First-principles data

We ran transition-state theory on rev-vdW-DF2//r2SCAN+rVV10 on the reaction RuO4 → RuO3* + O* at a full inhibitor layer of 1-hexyne (bound by BuCCH → C6H9* + ½ H2; 6.3 per nm²), less one molecule per cell, on bare Ru(0001) surface (1.57 nm² cell, gas at 10 Pa) (remark: not checked against measurements; a structure isn't fully relaxed; from a constrained structure, not a true saddle; the adsorbed precursor is ionized, so this holds only at about one per cell; the inhibitors move aside, over an unknown barrier; the top may be a constrained point on the way into the layer; with estimated vibrations) and found that its base-10 logarithm of the unimolecular rate constant from the adsorbed state in s⁻¹ at 250 °C is 7.4.

We ran r2SCAN+rVV10 on tetrakis(ethylmethylamido)hafnium adsorbed on a full inhibitor layer of butanethiol (bound by BuSH → C4H9S* + ½ H2; 6.1 per nm²), less one molecule per cell, on bare W(110) surface (1.48 nm² cell) (remark: the reference layer relaxed to a lower form) and found that its closest H···H contact between the adsorbed molecule and the inhibitor layer is 2.24 Å, its precursor Hf height relative to the top of the undisturbed layer (highest heavy atom) is 3.6 Å and its net Bader charge of the adsorbed molecule is 0.01 e.